The reaction O-H* + O-Zr(NEtMe)3* → (O)2Zr(NEtMe)2* + HNEtMe (later ligand exchange; following O-H* + Zr(NEtMe)4 → O-Zr(NEtMe)3* + HNEtMe; the grafted Zr is bonded to one O and one OH of the surface) on amorphous InGaZnO₄ with 6.9 OH/nm² (1.16 nm² supercell) was studied in r2SCAN+rVV10 (remark: one patch of a glass that a learned potential made; the saddle covers only a later part of the step; the saddle may be that of another motion), where its Bader charge on the reacting O atom in the transition state equals -1.27 e, its Bader charge on the reacting H atom in the transition state equals 0.45 e, its Bader charge on the reacting Zr atom in the transition state equals 2.52 e and its Bader charge on the reacting N atom in the transition state equals -1.16 e. Within r2SCAN+rVV10, the reaction Ru(chd)(CO)2* + H2 → Ru(chd)(CO)2(H2) (which leaves the surface) on amorphous SiO2 with 4.1 OH per nm², carrying the product of Ru(chd)(CO)3 → Ru(chd)(CO)2* + CO (surface cell area 1.45 nm²) (remark: one patch of a glass that a learned potential made; the precursor's own reaction is doubtful; the slab has a lower form) is found to have a Bader charge on the reacting O atom in the transition state of -1.49 e and a Bader charge on the reacting Ru atom in the transition state of 0.80 e. The reaction [C2H4O]H* + MoCl5 → [C2H4O]MoCl4* + HCl at a full inhibitor layer of ethanol (bound by EtOH → C2H5O* + ½ H2; 4.2 per nm²) on bare Pt(111) (1.67 nm² cell) was studied in r2SCAN+rVV10 (remark: the reference layer relaxed to a lower form), where its Bader charge on the reacting O atom in the transition state equals -1.11 e, its Bader charge on the reacting H atom in the transition state equals 0.48 e, its Bader charge on the reacting Mo atom in the transition state equals 1.96 e and its Bader charge on the reacting Cl atom in the transition state equals -0.47 e. Within r2SCAN+rVV10, the reaction O-H* + MoO2Cl2 → O-MoO2Cl* + HCl at a full inhibitor layer of aniline (bound by aniline + OH* → C6H6N* + H2O; 2.7 per nm²), less one molecule per cell, on amorphous TiO₂ with 4.1 OH/nm² (surface cell area 1.46 nm²) (remark: one patch of a glass that a learned potential made) is found to have a Bader charge on the reacting O atom in the transition state of -1.13 e, a Bader charge on the reacting H atom in the transition state of 0.50 e, a Bader charge on the reacting Mo atom in the transition state of 2.59 e and a Bader charge on the reacting Cl atom in the transition state of -0.53 e. The reaction Ru(tmm)(CO)3 → Ru(tmm)(CO)2* + CO (Ru(tmm)(CO)3 = tricarbonyl(trimethylenemethane)ruthenium) at a full inhibitor layer of acetylacetone (enol) (bound by Hacac + OH* → C5H7O2* + H2O; 2.8 per nm²) on Co native oxide surface model: wurtzite CoO(0001), 5.7 OH/nm², all bridging (surface cell area 1.40 nm²) was studied in r2SCAN+rVV10, where its Bader charge on the reacting O atom in the transition state equals -1.23 e, its Bader charge on the reacting Ru atom in the transition state equals 0.87 e and its Bader charge on the reacting C atom in the transition state equals 1.16 e. Within r2SCAN+rVV10, the reaction Mo(CO)6 → Mo(CO)5* + CO at a full inhibitor layer of bis(dimethylamino)dimethylsilane (bound by SiMe2(NMe2)2 + H* → SiC4H12N* + C2H7N; 1.8 per nm²), less one molecule per cell, on amorphous Al₂O₃ with 7.2 OH/nm² (surface cell area 1.11 nm²) (remark: an unconfirmed saddle; one patch of a glass that a learned potential made; the slab has a lower form) is found to have a Bader charge on the reacting O atom in the transition state of -1.39 e, a Bader charge on the reacting Mo atom in the transition state of 1.50 e and a Bader charge on the reacting C atom in the transition state of 1.08 e. The reaction O-[C3H9Si]* + MoCl5 → O-MoCl4* + [C3H9Si]Cl at a full inhibitor layer of (dimethylamino)trimethylsilane (bound by SiMe3(NMe2) + H* → SiC3H9* + C2H7N; 3.0 per nm²) on hydroxylated monoclinic ZrO₂(1̄11) with 4.5 bridging OH nm⁻² (surface cell area 1.33 nm²) was studied in r2SCAN+rVV10 (remark: a surface atom is drawn up, over an unknown barrier; an unconfirmed saddle; other bonds change too), where its Bader charge on the reacting O atom in the transition state equals -1.03 e, its Bader charge on the reacting Si atom in the transition state equals 2.94 e, its Bader charge on the reacting Mo atom in the transition state equals 2.22 e and its Bader charge on the reacting Cl atom in the transition state equals -0.63 e. Within r2SCAN+rVV10, the reaction O-H* + HfCp(NMe2)3 → O-Hf(C5H5)(NMe2)2* + HNMe2 (HfCp(NMe2)3 = (cyclopentadienyl)tris(dimethylamido)hafnium) at a full inhibitor layer of ethanethiol (bound by EtSH + OH* → C2H5S* + H2O; 3.3 per nm²) on amorphous HfO2 with 6.7 OH per nm² (1.19 nm² cell) (remark: a surface atom is drawn up, over an unknown barrier; an unconfirmed saddle; one patch of a glass that a learned potential made) is found to have a Bader charge on the reacting O atom in the transition state of -1.31 e, a Bader charge on the reacting H atom in the transition state of 0.57 e, a Bader charge on the reacting Hf atom in the transition state of 2.44 e and a Bader charge on the reacting N atom in the transition state of -1.24 e.